Computed values

Ti2Ag (space group I4/mmm), -0.5% uniaxial strain along [001] by SevenNet-l3i5 (machine-learned potential) → mean atomic volume 17.4 Å^3/atom